First-principles data

We ran GGA-PBEsol on Ni3Sn2Sb in Cmcm (remark: without LO-TO splitting) and found that its highest optical phonon frequency at Γ is 277 1/cm.
We ran r²SCAN+D3(BJ) on As substituting for N (next to 1 Ta and 5 Zr) in Zr5TaN6 in Pm (1 in 12) and found that its ΔE_sub is 4.99 eV.